DFT results

orthorhombic ordered Mg0.25Hg0.25Zn0.5Te (Ama2) was studied in r2SCAN-L, where its m_e* equals 0.10 m_0.
Within LDA, hexagonal B1 N1 (P-6m2) (+3% strain along the [1-100] axis, no transverse cell relaxation) (remark: doubtful) is found to have a m_e* of 0.75 m_0.
Ga3AsSeS2 (Cm) was studied in r2SCAN+rVV10, where its m_e* equals 0.37 m_0.
Within optB88-vdW, orthorhombic Hg4 Se1 Sn1 Te4 (Imm2) is found to have a m_e* of 0.32 m_0.
Sr3Lu4O9 (R3) was studied in r²SCAN, where its m_e* equals 0.42 m_0.
tetragonal Ag1 Al2 As1 Se2 (I-4m2) was studied in HSE06, where its m_e* equals 0.19 m_0.
Within MS2, Li4SiGeS6 (P1) is found to have a m_e* of 1.28 m_0.
α-Zn3P2 (P42/nmc) (at 5 GPa) was studied in PBEsol (remark: doubtful: the gap is so narrow that the bands may be inverted), where its m_e* equals 0.18 m_0.
Within r2SCAN+D3(BJ), triclinic C6H2B2Cl2S4 (P-1) (at 2 GPa) (remark: doubtful) is found to have a m_e* of 3.08 m_0.
Within r2SCAN+rVV10, orthorhombic ordered W0.75Mo0.25Se1.5Te0.5 (Pmm2) ([010]–[001] shear strain: +2.25%) is found to have a m_e* of 0.59 m_0.
hexagonal Cu1 Hf1 La3 S7 (P63) was studied in HSE06 (remark: doubtful: it relaxed to a cell whose proportions differ from the given one's by over 8%), where its m_e* equals 0.72 m_0.
triclinic C7H6ClNO2 (P-1) (at 6 GPa) was studied in r²SCAN (remark: doubtful), where its m_e* equals 3.90 m_0.
tetragonal Mg1 Pb4 S3 Se2 (I4mm) ([100]–[001] shear strain: +4.5%) was studied in r2SCAN+rVV10 (remark: doubtful: the cells may differ in a second way, such as a distortion that only some of them made, so their differences needn't come from the stated change), where its m_e* equals 0.34 m_0.
trigonal Cl6 Mo1 (P-31m) (at 2 GPa) was studied in mBJ, where its m_e* equals 1.31 m_0.
monoclinic Ge2 Mg1 O5 Sn2 (Cm) (with the lattice vectors of MgCd2Sn2O5) was studied in HISS (remark: doubtful: a control may not isolate what it is meant to, or may not be quite as described), where its m_e* equals 0.55 m_0.
Within BEEF-vdW, orthorhombic Ga1 Hg2 Na1 S4 (Ama2) is found to have a m_e* of 0.10 m_0.